Simulation summary

Within DFT (r2SCAN), a Zn atom (with a share of the trapped electrons; neighbours O at 1.99, 2.00 and 2.04 Å; nearest metal Zn at 2.35 Å; 2.98 Å from the defect) at an O vacancy holding one H (charge -1; as H on metal; the missing O was bonded to 1 In, 2 Ga and 1 Zn; nearest metals Ga at 1.9 Å, Ga at 2.2 Å, In at 2.3 Å, Ga at 2.9 Å and Zn at 3.0 Å) in a-InGaZnO4 (low density, 4.75 g/cc) (remark: such values missed their lab check; a learned potential made the glass; metals trap two of the electrons, and in HSE06 such forms are almost never as stable as charge +1) is found to have a ⁶⁷Zn NQCC (C_Q) of 13.7 MHz and an electric field gradient asymmetry parameter of 0.84.